Computed values

Within rev-vdW-DF2//r2SCAN+rVV10, the reaction O-H* + Ta(NMe2)5 → O-Ta(NMe2)4* + HNMe2 (first ligand exchange) on hydroxyl-terminated β-Ga2O3(010), 5.8 terminal OH and 5.8 bridging OH per nm² (surface supercell of 1.37 nm²) (remark: r2SCAN+rVV10 missed its lab check on barriers) is found to have an activation energy with respect to the adsorbed reactant of 0.39 eV and an ETS − E(separated reactants) of -0.49 eV.
The etch step (*O)SiF3 + HF(g) → *OH + SiF4(g) (HF breaking the last Si-O back bond, with a neighbouring group of the surface as the proton's relay; once the site has reacted with 2 HF) on amorphous SiO2 surface bearing 1.4 free OH groups per square nanometer (reaction site: Si, initial bonds to F: 1.56, 1.57 and 1.58 Å, to O: 1.59 Å, bond broken: 1.59 Å, cell area: 1.45 nm²) was studied in HSE06-D3(BJ)//r2SCAN+rVV10 with a ωB97M-V cluster correction (remark: r2SCAN+rVV10 missed its lab check on barriers; a higher saddle may lie on the way; one patch of a glass that a learned potential made; one site of one small amorphous model; the saddle covers only a later part of the step; the surface is metastable, as it has a lower form), where its reaction barrier measured from the adsorbed initial state equals 1.85 eV and its energy of the transition state with respect to the infinitely separated reactants equals 1.45 eV.
The etch step *Ga + *SbH2 + HF(g) → *Ga-F + SbH3(g) (HF turning SbH2 into SbH3; once the site has reacted with 2 HF) on clean GaSb(110) surface (cell area 1.58 nm²) was studied in r2SCAN+rVV10 (remark: not checked against measurements; a higher saddle may lie on the way; the reference surface relaxed to a lower form), where its reaction barrier with respect to the adsorbed reactant equals 0.84 eV, its ETS − E_separated reactants equals 0.31 eV and its energy barrier of the back reaction from the adsorbed products equals 0.14 eV.
Within HSE06-D3(BJ)//r2SCAN+rVV10, the ligand transfer F* + AlCl3 → Cl* + AlFCl2, which hands Cl to a top Al atom (originally bonded to 4 F and 2 O) on amorphous-phase AlOF (cell area 1.39 nm²) (remark: r2SCAN+rVV10 missed its lab check on barriers; a higher saddle may lie on the way; one site of one small amorphous model; the saddle covers only part of the step; the saddle may be that of another motion; the starting site has a lower form) is found to have a reaction barrier with respect to the adsorbed reactant of 1.11 eV, an ETS − E_separated reactants of -0.69 eV and an energy barrier of the back reaction from the adsorbed products of 0.96 eV.
The reaction Ca-O + H2 → Ca-H + H-O of one molecule with one Ca-O bond in amorphous phase of CaMgSi2O6 (calcium–oxygen bond of 2.47 Å taken as representative, attacked calcium with 5 O neighbours, leaving oxygen bonded to 1 Si, 2 Mg and 1 Ca at 92°, 97° and 117° to the bond) was studied in PBE0-D3(BJ) on r2SCAN+rVV10 geometries (remark: barely checked against measurements; a learned potential made the glass; other bonds change too; probably about 0.2 eV too low, to judge by coupled cluster on molecules; the search is unsure in glasses with a metal), where its reaction barrier measured from the molecule's most stable state beside the bond equals 2.66 eV.
The ligand transfer O* + TaF5 → O-TaF4* + F*, which hands F to a top Hf atom (originally bonded to 6 O) on pristine monoclinic HfO2(-111) (cell area 1.31 nm²) was studied in r2SCAN+rVV10 (remark: not checked against measurements; a higher saddle may lie on the way), where its reaction barrier with respect to the adsorbed reactant equals 0.58 eV, its ETS − E_separated reactants equals -3.00 eV and its reverse activation energy equals 0.45 eV.
The ligand transfer F* + AlCl2(CH3) → Cl* + AlFCl(CH3), which hands Cl to a top Sn atom (originally bonded to 6 F) on SnF4(001) (cell area 1.65 nm²) was studied in RPBE//r2SCAN+rVV10 (remark: r2SCAN+rVV10 missed its lab check on barriers; a higher saddle may lie on the way), where its reaction barrier with respect to the adsorbed reactant equals 0.62 eV, its ETS − E_separated reactants equals -0.19 eV, its energy barrier of the back reaction from the adsorbed products equals 0.39 eV and its largest cumulative energy rise from any state to a later one on the reaction and desorption pathway equals 0.62 eV.
The ligand transfer F* + Al(C2H5)3 → C2H5* + AlF(C2H5)2, which hands C2H5 to a top Li atom (originally bonded to 5 F) on LiF(100) (1.18 nm² cell) was studied in ωB97M-V//r2SCAN+rVV10 (remark: r2SCAN+rVV10 missed its lab check on barriers; a higher saddle may lie on the way; a lower path may exist; the saddle covers only part of the step), where its reaction barrier with respect to the adsorbed reactant equals 2.30 eV, its ETS − E_separated reactants equals 1.12 eV, its Ea,rev (from an intermediate) equals 1.36 eV and its largest cumulative energy rise from any state to a later one on the reaction and desorption pathway equals 2.76 eV.
The etch step (*N)2Si(OH)2 + H2O(g) → (*N)Si(OH)3 + *NH (H2O breaking the Si-N back bond; once the site has reacted with 1 H2O) on amorphous Si3N4 surface terminated with 4.3 NH2 and 4.3 NH per nm² (Si site with initial bond lengths Si-O 1.65, 1.66 Å and Si-N 1.74, 1.74 Å, breaking the 1.74 Å bond, 1.16 nm² cell) was studied in HSE06-D3(BJ)//r2SCAN+rVV10 (remark: r2SCAN+rVV10 missed its lab check on barriers; its edge-sharing tetrahedra may be unusually reactive; one patch of a glass that a learned potential made; one site of one small amorphous model; the surface is metastable, as it has a lower form), where its reaction barrier measured from the adsorbed initial state equals 1.57 eV, its energy of the transition state with respect to the infinitely separated reactants equals 0.86 eV and its reverse activation energy equals 1.35 eV.
Within PBE0-D3(BJ) on r2SCAN+rVV10 geometries, the reaction Al-O + H2 → Al-H + H-O of one molecule with one Al-O bond in amorphous phase of Al3O3N (one representative 1.79 Å bond, attacked Al coordinated by 2 O and 2 N, leaving O by 3 Al at 119° and 139° to that bond) (remark: barely checked against measurements; a learned potential made the glass; other bonds change too; probably about 0.2 eV too low, to judge by coupled cluster on molecules; the search is unsure in glasses with a metal; includes the molecule's move from another atom, where it may react more easily; the attacked bond doesn't fully break) is found to have a reaction barrier measured from the molecule's most stable state beside the bond of 1.56 eV.
Within HSE06-D3(BJ)//r2SCAN+rVV10, the etch step *Ga + *OH + HCl(g) + H2O(g) → *Ga-Cl + H2O(g) + H2O(g) (HCl turning OH into H2O, with H2O as the proton's relay) on GaN(0001), with OH on three in four of the top Ga atoms and H2O on the rest (1.05 nm² cell) (remark: not checked against measurements; a barrierless path may exist; the polar slab has an unscreened field; the saddle may be that of another motion; the surface is metastable, as it has a lower form) is found to have an ETS − E_intermediate of 0.63 eV, an ETS − E_separated reactants of -0.98 eV and an Ea,rev (from an intermediate) of 0.60 eV.
The reaction Si-H* + SiCl4 → Si-SiCl3* + HCl (ligand exchange on a hydrogen-ended surface) on Si0.5Ge0.5(100)-(2×1):H surface (one H per dimer atom) (surface supercell of 1.22 nm²) was studied in rev-vdW-DF2//r2SCAN+rVV10 (remark: not checked against measurements; one random arrangement of the alloy), where its activation energy with respect to the adsorbed reactant equals 1.80 eV, its ETS − E(separated reactants) equals 1.50 eV, its reverse barrier height with respect to the products in their adsorbed state equals 1.32 eV and its max(Ej − Ei) over all states i and later states j of the reaction path, including the desorbed state equals 1.80 eV.